First-principles data

Al7Sr2Zn (P-4m2, #115) by r2SCAN meta-GGA → V/N 21.8 A^3/atom
Ba2Br6Cu (P21/c, #14) by HSE06 hybrid DFT → max abs(m) in Cu atomic spheres 0.58 μ_B
CsPuHBr6 (P1) by r2SCAN+rVV10 → Pu spin moment magnitude (with SOC) 3.78 μ_B
PdS3Sn (C2/m, #12) by r2SCAN+rVV10 → VB1–VB2 splitting 0.24 eV
AsO4Pd (C2/c, #15) by HSE06 hybrid DFT → max abs(m) in Pd atomic spheres 0.52 μ_B, max abs(m) in O atomic spheres 0.15 μ_B
Sn2Ta (Fddd, #70) by r2SCAN meta-GGA → unscreened plasma energy of the conduction electrons 3.64 eV, minimum unscreened plasma energy over polarizations 3.25 eV, first (lowest) plasmon energy 16.70 eV, absorptance averaged over the solar spectrum in the opaque limit 45 %, light transmittance τv of a 10 nm layer 22 %, hyperbolic bandwidth 0.00 eV
GeLiPdY (F-43m, #216) by r2SCAN meta-GGA → minimum Li–Y interatomic distance 2.81 Å, minimum Pd–Ge interatomic distance 2.81 Å, minimum Y–Pd interatomic distance 2.81 Å
K5PaSe5 (C2/m, #12) by r2SCAN with spin–orbit coupling → valence-band spin splitting 0.00 meV, α (VB spin splitting) 0.00 eV Å, CB spin splitting 0.00 meV, spin-splitting coefficient αCB 0.00 eV Å